Simulation summary

According to DFT (r2SCAN), Na5Cr2Nb3O10 (space group P-6m2) has a theoretical density of 5.08 g/cm³, an energy above the convex hull of competing phases of 45 meV/atom and an energy of cohesion of 5.35 eV per atom.